Computed values

aqueous Zr(OH)2F-OZr(OH)3 + HF2⁻ reaction (Zr–O cleavage, ZrO2 cluster model), 3 further explicit waters, etchant at 1 mol/L, a path on which the metal first binds the new group by PBE0-D3(BJ)/SMD//B3LYP-D4 (remark: this method missed its lab check; the change with temperature is unreliable; the metal has fewer neighbors than in many solids, so may react far more easily than its film; the metal may hold too few waters; ωB97M-V's barriers on metals are below measured ones; forms with a further bridge, which can be much lower, were left out) → log10 of the pseudo-first-order Eyring rate constant per bond in s⁻¹ at 80 °C and 1 mol/L etchant 5.3
aqueous Ge-Sn oxidation by CH3CO3H (GeSn cluster model: GeH3-SnH3), 3 further explicit waters, etchant at 1 mol/L, one-step oxidation by r2SCAN-D4/SMD//B3LYP-D4 (remark: this method missed its lab check; the change with temperature is unreliable; B3LYP-D4 and ωB97M-V disagree, so the saddle may be misplaced) → log10 of the pseudo-first-order Eyring rate constant per bond in s⁻¹ at 80 °C and 1 mol/L etchant -0.3